First-principles data

- 2H-MoS2 (P63/mmc), interstitial Cl: r2SCAN+rVV10 with HSE06 band edges transition level above valence band (+1/-1) 0.53 eV, transition level below conduction band (+1/-1) 0.94 eV
- SnGeTe2 (Pnma), (001) facet, Sn termination above Te, from the bulk band edges: r2SCAN+rVV10 electron affinity 4.21 eV
- USeCl (P-1): r2SCAN+rVV10 energy of formation -1.89 eV/atom
- PdPt2 (I4/mmm), (101) surface, ending in Pd over Pt: r²SCAN work function 4.97 eV
- BaCaCuO3 (C2/m), (100) facet, BaCaO2 termination above Cu2O2, from the bulk band edges: HSE06 ionization energy 3.60 eV
- Sr4AgZn3 (Pmm2), (100) facet, Sr2AgZn termination above Sr2Zn2 and, on the other side, Sr2Zn2 termination above Sr2AgZn: r²SCAN mean surface energy 0.60 J/m², mean tensile surface stress averaged over directions 0.3 N/m
- Mg6GeO8 (Fm-3m), Sb on the Ge site (Sb_Ge): DD-RSH-CAM (remark: further charges may be stable) transition level above valence band (+1/-1) 7.39 eV, transition level below conduction band (+1/-1) 0.89 eV
- Y2ScN3 (Immm), (103) facet, Y2ScN3 termination above Y2ScN3, from the bulk band edges: r²SCAN ionization energy 3.40 eV